Compound  System  Method  Average lateral strain [%]
wurtzite boron nitride  +1% [11-20] uniaxial strain  PBEsol  -0.097